Calculated properties

r2SCAN+U gives Ra₃CaU₂O₉ [P3̄m1, no. 164] a formation energy of -3.42 eV per atom.
r²SCAN predicts that ZrCu₂ [Cmcm, no. 63] has a formation energy of -0.12 eV per atom.